Simulation summary

RPBE + transition-state theory with r2SCAN vibrations predicts that WSi2 (I4/mmm) (0.2 at.% excess W) (remark: the same calculation in r2SCAN missed its lab check on diffusion in compounds; may not be converged with the cell's size; a lower path may exist) has a Arrhenius activation energy at 300 °C of the net-transport (not tracer) diffusivity of whole formula units (in the basal plane) of 1.12 eV, a log10 of the net-transport (not tracer) diffusivity of whole formula units in cm²/s at 100 °C (in the basal plane) of -19.7, a log10 of the net-transport (not tracer) diffusivity of whole formula units in cm²/s at 300 °C (in the basal plane) of -14.4 and a log10 of the net-transport (not tracer) diffusivity of whole formula units in cm²/s at 400 °C (in the basal plane) of -12.9.